Computed values

At the vdW-DF3-opt2 level, MgCd2Zn2Se5 (I-4m2, tetragonal) shows an electron effective mass m* of 0.09 m0.
According to HSE06+D3(BJ), HfMoS3Te (P3m1, trigonal) (at a pressure of 2 GPa) has a cell volume per atom of 19.0 Å³/atom.
According to DFT-r2SCAN, Sr2Zn4AlGaGe2 (Amm2, orthorhombic) (remark: without LO-TO splitting) has a highest phonon wavenumber at q = 0 (without LO–TO splitting) of 320 1/cm.
According to HSEsol, Cd3SnSe4 (I-42m, tetragonal) (under uniaxial strain of -2% in the [100] direction) has a theoretical lowest direct bandgap of 2.050 eV, a strain-induced change in total energy of 0.633 meV atom⁻¹ and a uniaxial stress (tension positive) of -0.325 GPa.
At the WC level, Zr2MoPd (P4/mmm, tetragonal) shows a DOS within ~0.2 eV of EF of 0.674 states/eV per atom and a mean Fermi velocity ⟨vF⟩ of 3.758 10⁵ m/s.
According to MACE-MPA-0 (machine-learned potential), Ti3Mg2 (R-3m, rhombohedral) (under biaxial strain of -1.6% in the (0001) plane) has a cell volume per atom of 18.5 Å³/atom.
According to DFT-PBEsol, Co2NbSi2 (I4/mmm) has an E_f of -0.63 eV per atom.
At the PBEsol+SOC level, FeNi2Ag (R-3m, rhombohedral) shows a DOS within ~0.2 eV of EF of 0.889 states/eV per atom, a largest local magnetic moment (spin contribution) of 2.695 μ_B and a magnitude of the largest atomic orbital magnetic moment of 0.067 μ_B.
According to DFT-HSE06, HfTiMnAu (P4mm, tetragonal) (in the HfTiMnNi lattice) has a theoretical E_gap of 0.00 eV.
According to DFT-PBEsol, Zn3MoO6 (R3, rhombohedral) (under biaxial strain of -2% in the (0001) plane) has a strain-induced change in total energy of 7.811 meV atom⁻¹ and an average in-plane normal stress (+ tensile, − compressive) of -6.011 GPa.
According to PET-MAD-S 1.6+D3(BJ) (machine-learned potential), LiRhS2 (P-3m1, trigonal) has a bulk modulus B0 of 81 GPa.
At the SevenNet-0 (machine-learned potential) level, NbCoNiSi2 (F222, orthorhombic) (remark: doubtful: it relaxed to a cell whose proportions differ from the given one's by over 8%) shows a largest normal-mode wavenumber at the simulation cell's Brillouin-zone center of 524.4 1/cm and an alloy formation enthalpy from the I4/mmm parent compounds NbNi2Si2 and NbCo2Si2 of 10.04 meV atom⁻¹.
According to DFT-PBEsol, WTaNbRu3 (P4mm) has an elastic constant C33 of 370.3 GPa, an elastic constant C44 of 67.77 GPa, an isotropically averaged Drude plasma energy of 5.600 eV, a bare in-plane plasma frequency ωp,ab of 6.085 eV, a bare c-axis plasma frequency ωp,c of 4.474 eV and a ρ0λ averaged over transport directions of 7.383 10⁻¹⁶ Ω m².
According to OFR2, ordered ZnS0.5Se0.5 (P3m1, trigonal) (under biaxial strain of +0.5% in the (0001) plane) has a cell volume per atom of 21.0 Å³/atom.
According to DFT-PBEsol, KMg4As3 (R-3m, rhombohedral) has a directional harmonic mean hole mass ⟨1/mh*⟩⁻¹ of 0.276 m0, a modulus of rigidity (Hill average) of 25.38 GPa, a Hill Young's modulus EH of 62.00 GPa, an elastic constant C11 of 84.67 GPa and an elastic constant C12 of 31.72 GPa.
At the PET-OMat-S (machine-learned potential) level, Mn5Pt (Cmmm, orthorhombic) shows a bulk modulus B0 of 91 GPa.